First-principles data

With HSE06, we obtain for orthorhombic NiTiGe (#62) a calculated bandgap energy of 0.00 eV. Calculations on hexagonal SnInNi2 (#194) with PBEsol (remark: without LO-TO splitting) yield a highest-frequency Γ mode without LO–TO splitting of 224 cm⁻¹. With r2SCAN+D3(BJ)-ATM, we obtain for orthorhombic Li2H4O2BrI (#25) an atomic volume of 13.9 Å3/atom. Calculations on trigonal Al6P3AsSb2 (#156) with PBEsol yield an atomic volume of 23.6 Å3/atom. With SevenNet-l3i5 (machine-learned potential), we obtain for VNi2Si3 (P-4m2) a formation enthalpy of -0.34 eV per atom. With SevenNet-0+D3(BJ) (machine-learned potential), we obtain for BaAl2B2O7 (R32) a formation enthalpy of -2.90 eV per atom. Calculations on tetragonal AlNiRuNb (#119) with r2SCAN-L yield an atomic volume of 14.1 Å3/atom. Calculations on cubic BiNa3S4 (#217) with MGGAC yield an electron effective mass m* of 0.83 m_e.